At the r2SCAN meta-GGA level, Zn2SSe [P3m1] shows a length of lattice vector a of 3.900 Å, a c-axis length of 6.411 Å, a density of 4.753 g cm⁻³, a mean nearest-neighbour (NN) spacing of 2.364 Å, a shortest center-to-vertex distance in the S coordination polyhedron of 2.333 Å and a largest S–ligand distance in the first coordination shell of 2.367 Å.

At the PET-MAD-S 1.6 (machine-learned potential) level, AuCa [Cmcm, #63] shows a mean atomic volume of 28 A^3/atom.

At the DFT (PBEsol) level, Ga2Na2O2SSe [Pm, #6] shows a mean atomic volume of 19 A^3/atom.

At the r2SCAN meta-GGA level, PtSiV6 [Pm-3, #200] (remark: without LO-TO splitting) shows a highest phonon wavenumber at q = 0 (without LO–TO splitting) of 329 cm⁻¹.

At the r2SCAN meta-GGA level, AlNbNi6 [P-6m2, #187] shows a D(E) averaged from about 0.2 eV below to about 0.2 eV above E_F of 0.412 states/eV per atom.

At the r2SCAN meta-GGA level, Na2SbSe4Tl [I-42m, #121] shows a lowest zone-centre optic mode frequency (negative when imaginary) of 25.90 cm⁻¹, an average ε_∞ of 5.471 and a long-wavelength index of refraction (isotropic average) of 2.339.

At the TASK level, AcCsSeTe [R3m, #160] (-1.6% uniaxial strain along [0001]) shows a calculated direct gap E_g,dir of 3.795 eV.

According to r2SCAN meta-GGA, B5N4P [I-4, #82] has a mean atomic volume of 7 A^3/atom.

According to HSE06 hybrid DFT, SrMnIrAs2 [F222] (remark: doubtful: it relaxed to a cell whose proportions differ from the given one's by over 8%) has a calculated E_gap of 0.0 eV.

At the r2SCAN-L level, Ag2ZnZr [I-4m2, #119] shows an E_f of -0.1 eV atom⁻¹.

According to HSEsol, Ca3GaO [Pm-3m, #221] (-1.6% biaxial strain in the (001) plane) (remark: without LO-TO splitting) has a highest phonon wavenumber at q = 0 (without LO–TO splitting) of 340 cm⁻¹.

At the r2SCAN meta-GGA level, ScZn2 [Fd-3m] shows a D(E) averaged from about 0.4 eV below to about 0.4 eV above E_F of 0.770 states/eV per atom, a ħω_p (directional average) of 4.494 eV, a ρ_0λ averaged over transport directions of 11.21 10⁻¹⁶ Ω m² and an energy relative to the P6/mmm phase of 20.62 meV per atom.

According to BEEF-vdW, AgLiPd2Ti2 [Amm2, #38] has an E_f of -0.3 eV atom⁻¹.

According to DFT (PBEsol), Cu2In4Ni [R-3m, #166] (+2% biaxial strain in the (0001) plane) has a D(E) averaged from about 0.2 eV below to about 0.2 eV above E_F of 0.434 states/eV per atom and an average in-plane stress (tensile positive) of 1.878 GPa.

According to HSE06 hybrid DFT, AlAuCd2S4 [I-42m, #121] has a conduction-band effective mass of 0.18 m_e.

At the HSE06 hybrid DFT level, CdMg4S4Se [I-4m2, #119] (-4.5% biaxial strain in the (110) plane) shows a calculated E_gap of 3.6 eV.